Calculated properties

At the r2SCAN+rVV10 level, BF3 adsorbed on Si(111), with one Cl on each top Si atom (coverage 0.87 per nm², intact) shows a shortest nonbonded distance from adsorbate B to surface Cl of 3.50 Å and a largest change in B-F bond length on adsorption of 0.001 Å.